DFT results

| Crystal | Space group | System | Theory | Atomic volume [Å^3/atom] |
|---|---|---|---|---|
| VAg | P4/nmm, tetragonal | - | LDA | 14.4 |
| TaAu5 | C2/m | +3% biaxial strain in the (001) plane | LDA | 17.1 |